Calculated properties

PET-OMat-S (machine-learned potential) run on In2NS (space group R-3m) finished: lowest zone-center optical phonon frequency (negative if imaginary) = 92.39 1/cm
r²SCAN+D3(BJ) run on ordered AlP0.25As0.75 (space group Pmm2) finished: electron effective mass m* = 0.30 mₑ
GFN1-xTB (tight binding) run on TiSeS (space group P-3m1), +1.6% axial strain along [11-20] at fixed cross-section (remark: doubtful: it relaxed to a cell whose proportions differ from the given one's by over 8%) finished: DOS within ~0.2 eV of E_F = 0.632 states/eV per atom, strain energy = 1.740 meV per atom, σ_uniaxial (tensile > 0) = 1.538 GPa
DFT-PBE run on Ba2FeVO6 (space group P4/mmm) finished: DOS within ~0.2 eV of E_F = 0.251 states/eV per atom, spin polarisation of the electronic states near the Fermi level = -40.43 %, maximum local spin moment = 3.266 Bohr magnetons
optB88-vdW run on PbZnSiS4 (space group R3m) finished: average volume per atom = 23.6 Å³ per atom
PET-MAD-S 1.6 (machine-learned potential) run on ordered Sn0.375Si0.625 (space group P3m1) finished: average volume per atom = 25.4 Å³ per atom
PET-OMat-S (machine-learned potential) run on ordered PbSe0.25S0.25Te0.5 (space group P4/mmm) finished: average volume per atom = 32.2 Å³ per atom
DFT (LDA) run on InBAl2As4 (space group Pm) (remark: doubtful) finished: hole conductivity effective mass (directional harmonic mean) = 0.160 mₑ